Crystal; Space group; Functional; Remark; Bulk modulus B_0 [GPa]
YPtInAl4; P4/mmm; SevenNet-l3i5 (machine-learned potential); -; 93
BaLaSn2O6; Fm-3m, no. 225; SevenNet-l3i5 (machine-learned potential); -; 139
HfPd2Mg; P63/mmc; PET-MAD-S 1.6 (machine-learned potential); -; 118
MnCo2Pb; Fm-3m, no. 225; HSEsol; doubtful; 73
RbBa2TaO5; Immm, no. 71; SevenNet-l3i5+D3(BJ) (machine-learned potential); -; 83
MgPt2In; P4/mmm, no. 123; PET-OMat-S (machine-learned potential); -; 134
In2Al2PSb3; R3m, no. 160; DFT (PBEsol); -; 52
HgGaAlTe2Se2; C2, no. 5; PET-OMAD-S+D3(BJ) (machine-learned potential); -; 39